r2SCAN run on CHfSbTi (P-6m2) finished: density of states at the Fermi energy including spin-orbit interaction = 0.55 per eV per atom
r2SCAN+rVV10 run on Cl5InPu (C2/c) finished: size of the spin moment per plutonium atom with spin-orbit interaction included = 3.68 μ_B, total spin mag. moment incl. SO coupling = 3.85 μB per formula unit
r2SCAN+U+rVV10 run on Cl4Cs2I2V (Immm) finished: size of the spin moment per vanadium atom with spin-orbit interaction included = 1.04 μ_B, total spin mag. moment incl. SO coupling = 1.02 μB per formula unit
r2SCAN+U run on Fe3Li4Ni3O16Sn2 (Cm) finished: volume = 10.1 A^3/atom
r2SCAN run on stannite-type Cu2FeSe4Sn finished: Cu 3d orbital occupancy per atom = 9.8, barycentre of the filled part of the Cu 3d band referenced to the valence band edge Ev = -2.02 eV, Fe 3d orbital occupancy per atom = 6.4, barycentre of the filled part of the Fe 3d band referenced to the valence band edge Ev = -3.18 eV, Sn 5s orbital occupancy per atom = 1.4, barycentre of the filled part of the Sn 5s band referenced to the valence band edge Ev = -8.23 eV
r2SCAN run on Cu2FeIn2PdZr2 (P-4m2) finished: calculated bandgap energy = 0.00 eV
r2SCAN run on CFeNiY2 (P4/mmm) finished: average interband dielectric loss factor ε″ over the 800–2500 nm band = 26
r2SCAN run on CrHfIn5 (P4/mmm) (remark: metallic, and in good metals electrons carry most of the heat) finished: B/G ratio = 2.63, P-wave velocity VP = 3.52 km/s, transverse elastic wave velocity vt = 1.77 km/s, Debye velocity = 1.98 km/s, θD = 210 K, theoretical minimum κL = 0.50 W m⁻¹ K⁻¹
r2SCAN+U run on CrCsF6In2 (Pnnm) finished: Curie-Weiss temperature θCW = -0.057 K
r2SCAN run on HfTi2Ni2Pd2As4 (Pm) finished: electronic density of states at the Fermi level N(EF) = 0.12 per eV per atom
r2SCAN run on Al3CZr3 (Fd-3m) finished: reflectance dip wavelength = 670 nm, reflectivity at the bottom of the spectral dip = 44 %
r2SCAN run on Rh3Zn (I4/mmm) (remark: metallic, and in good metals electrons carry most of the heat) finished: electronic heat conductivity λe at room temperature by the Wiedemann–Franz–Lorenz law = 65 W m⁻¹ K⁻¹, B/G ratio = 2.34, P-wave velocity VP = 5.68 km/s, transverse elastic wave velocity vt = 2.96 km/s, Debye velocity = 3.32 km/s, θD = 414 K, theoretical minimum κL = 1.1 W m⁻¹ K⁻¹